DFT results

At the rVV10 level, Hf₂TiSe₃S₃ (P1, No. 1) shows a calculated smallest direct gap of 0.736 eV.

According to PBEsol, chalcopyrite CuInSe2 (I-42d) (-0.8% uniaxial strain along [110]) has a lowest optical phonon at the zone centre (negative if imaginary) of 56.23 cm⁻¹, a mean lattice thermal conductivity at 300 K of 7.644 W/(m K), a lattice thermal conductivity across the c axis at 300 K of 7.582 W/(m K), a lattice thermal conductivity along the c axis at 300 K of 7.766 W/(m K) and a mean lattice thermal conductivity at 300 K with a single isotope of each element of 7.708 W/(m K). As measured, unstrained CuInSe2 (I-42d) has a thermal conductivity of 3.7 W/(m K) (298 K). As measured, unstrained CuInSe2 (chalcopyrite, I-42d) has a thermal conductivity of 3.7 W/(m K) (300 K) and a thermal conductivity of 0.086 W/(cm K).

According to HSE06, In₃Al₂As₄Sb (R3m, No. 160) has a lowest optical phonon at the zone centre (negative if imaginary) of 30.69 cm⁻¹.

According to GW (G0W0@r2SCAN), MgCu2GeSe4 (I-42m) has a calculated band gap of 0.8 eV.

At the PBEsol level, In₂AlGaSe₄ (P1, No. 1) shows a volume of 26 Å³ per atom.

According to r2SCAN, alpha-titanium (P6₃/mmc, No. 194) (-0.5% [112̄0] uniaxial strain) has a density of states within about 0.2 eV of the Fermi level of 0.932 states/eV per atom, a mean Fermi velocity of 3.108 10⁵ m/s, an energy relative to the unstrained cell of 0.212 meV/atom and a uniaxial stress, positive in tension of -0.719 GPa.

At the PBEsol level, PtSTe (F-43m) shows a volume of 25 Å³ per atom.

At the rVV10 level, Hf₂Se₃Te (P3m1, No. 156) shows a bulk modulus of 33 GPa.

According to rVV10, Ga₃TeSe₂ (Cm, No. 8) ((001) biaxial strain, ε = +0.5%) has a volume of 28 Å³ per atom.

According to PET-OMAD-S (machine-learned potential), Ca₂SnTe₃ (Immm, No. 71) (under uniaxial strain of +2% in the [010] direction, other dimensions fixed) has an energy relative to the unstrained cell of 3.756 meV/atom and a uniaxial stress, positive in tension of 1.848 GPa.

At the HSE06 level, SnGeO2 (Pc) shows a calculated band gap of 2.5 eV.

According to r2SCAN+rVV10, Sn₂Si₃ (Cm, No. 8) (in the unit cell of Ge₂Si₃) has a density of states within about 0.2 eV of the Fermi level of 0.070 states/eV per atom.